Cl at an interstitial site ($\mathrm{Cl_{i}}$) in rutile tin dioxide was studied in DFT-r2SCAN, where its Bader charge of the Cl atom in charge state +3 equals 0.91 e, its Bader charge of the Cl atom in charge state +1 equals 0.04 e and its Bader charge of the Cl atom in charge state -1 equals -0.67 e.
Within DFT-PBEsol, Cl at N's lattice site in an m-ZrO$_2$(010) stack between TiN(001) electrodes, excess O 5.5 nm⁻² (electrode plane in contact with the oxide, interface 1, first shell of 5 Ti, defect coverage 9.2×10¹³ cm⁻²) (remark: one site in one model) is found to have a Bader partial charge of Cl of -0.72 e.
Cl on O's site in cubic Y2O3 [Ia-3] was studied in DFT-r2SCAN, where its Bader charge of the Cl atom in charge state +1 equals -0.78 e.
Cl at an interstitial site ($\mathrm{Cl_{i}}$) in tetragonal zinc orthostannate [#91] was studied in DFT-r2SCAN, where its Bader charge of the Cl atom in charge state +1 equals 0.18 e and its Bader charge of the Cl atom in charge state -1 equals -0.69 e.
Cl at an interstitial site ($\mathrm{Cl_{i}}$) in orthorhombic tantalum(V) nitride was studied in DFT-r2SCAN, where its Bader charge of the Cl atom in charge state +1 equals -0.19 e and its Bader charge of the Cl atom in charge state -1 equals -0.66 e.
A Cl-on-N substitution ($\mathrm{Cl_{N}}$) in w-aluminum nitride was studied in DFT-r2SCAN (remark: this charge state isn't settled; may be far off, from a poor partition), where its Bader charge of the Cl atom in charge state +2 equals -0.99 e, its Bader charge of the Cl atom in charge state 0 equals -1.16 e and its Bader charge of the Cl atom in charge state -1 equals -1.19 e.
Within DFT-r2SCAN, a Cl-on-N substitution ($\mathrm{Cl_{N}}$) in alpha-gallium nitride is found to have a Bader charge of the Cl atom in charge state +2 of -0.66 e.
Cl on a lattice site ($\mathrm{Cl_{Ge}}$) in diamond-cubic germanium [#227] was studied in DFT-r2SCAN, where its Bader charge of the Cl atom in charge state +1 equals -0.58 e, its Bader charge of the Cl atom in charge state 0 equals -0.59 e and its Bader charge of the Cl atom in charge state -1 equals -0.66 e.